C interstitial near SiO2 on polar-face 4H-SiC, 0.6 Å into the amorphous SiO2 from interface 2, the C face, (000-1), of 4H-SiC against SiO2, bonded to 1 C + 2 O at charge +2, bonded to 1 C + 1 H + 1 O + 1 Si at charge -2 by r2SCAN (remark: one site in one model; includes a wider rearrangement of the stack; the defect moves or rebonds away from this site; the same calculation in HSE06 missed its lab check) → effective correlation energy U for defect charge q = -1 0.22 eV
N on O's site in amorphous InGaZnO4, at an O site originally bonded to Ga at 1.86 Å, Zn at 1.97 Å, In at 2.21 Å by HSE06 (remark: a learned potential made the glass; not checked against measurements, and a related check on crystals missed; a single hole may be bound too weakly; one site in one model) → effective electron–electron correlation energy U -0.53 eV